formula  symmetry  system  functional  remark  result
AsAuSe  Cm  lattice parameters set to AuAsTe values  TM  -  density of electronic states g(E) within roughly 0.2 eV on either side of the Fermi level 0.263 states/eV per atom
ScAgGa  P-6m2  +0.75% uniaxial strain along [1-100]  DFT-PBEsol  -  density of electronic states g(E) within roughly 0.2 eV on either side of the Fermi level 0.726 states/eV per atom; mean Fermi speed 4.324 10⁵ m/s; E$_{strained}$ − E$_{unstrained}$ 0.541 meV/atom; σ (uniaxial, tension positive) 1.186 GPa
CGe$_2$Si$_2$Ta  Imm2  -  rev-vdW-DF2  -  density of electronic states g(E) within roughly 0.2 eV on either side of the Fermi level 0.340 states/eV per atom
CuGaMg  I4mm  lattice parameters set to MgPdGa values  WC  -  density of electronic states g(E) within roughly 0.2 eV on either side of the Fermi level 0.348 states/eV per atom; mean Fermi speed 9.340 10⁵ m/s
YLuBiO2  I4mm  -  optPBE-vdW  -  density of electronic states g(E) within roughly 0.2 eV on either side of the Fermi level 0.124 states/eV per atom
AgBaMg$_2$Zn  I4mm  -  DFT (LDA)  -  density of electronic states g(E) within roughly 0.2 eV on either side of the Fermi level 0.700 states/eV per atom
CHf$_3$N$_3$Ru  Pm-3m  -  WC  -  density of electronic states g(E) within roughly 0.2 eV on either side of the Fermi level 0.407 states/eV per atom
Ba2Ca3Ge  R-3m  -  DFT-PBEsol  doubtful: the average over energy may be far from the value at the Fermi level itself, and can even change the other way  density of electronic states g(E) within roughly 0.2 eV on either side of the Fermi level 1.018 states/eV per atom
BaPtSiZn$_2$  I4mm  -  MS0  -  density of electronic states g(E) within roughly 0.2 eV on either side of the Fermi level 0.386 states/eV per atom
ordered In$_{0.5}$Al$_{0.5}$Se  C2/m  lattice parameters set to InAlS$_2$ values  DFT-HSE06  -  density of electronic states g(E) within roughly 0.2 eV on either side of the Fermi level 0.024 states/eV per atom
AgZn$_2$Zr$_3$  P4/mmm  -  DFT-PBEsol  -  density of electronic states g(E) within roughly 0.2 eV on either side of the Fermi level 0.646 states/eV per atom; polycrystalline shear modulus in the Voigt-Reuss-Hill approximation 29.73 GPa; E$_{VRH}$ 82.28 GPa; elastic modulus C$_{11}$ 133.2 GPa; elastic modulus C$_{12}$ 102.9 GPa; elastic modulus C$_{13}$ 114.7 GPa
Au$_4$BMg$_2$Sc$_2$  I4/mmm  -  DFT (LDA)  -  density of electronic states g(E) within roughly 0.2 eV on either side of the Fermi level 0.575 states/eV per atom
NbPtS$_6$Sn  P3m1  -  HSE06+D3(BJ)  -  density of electronic states g(E) within roughly 0.2 eV on either side of the Fermi level 0.159 states/eV per atom
CoNiP$_4$W$_2$  P-3m1  -  LDA (VWN)  -  density of electronic states g(E) within roughly 0.2 eV on either side of the Fermi level 0.330 states/eV per atom
SbSc$_2$Te  R3m  -  PBEsol+SOC  -  density of electronic states g(E) within roughly 0.2 eV on either side of the Fermi level 0.692 states/eV per atom; mean Fermi speed 2.857 10⁵ m/s
ordered Au$_2$Te$_{0.5}$Se$_{2.5}$  I4/m  lattice parameters set to Ag$_4$TeSe$_5$ values  optB88-vdW  -  density of electronic states g(E) within roughly 0.2 eV on either side of the Fermi level 0.433 states/eV per atom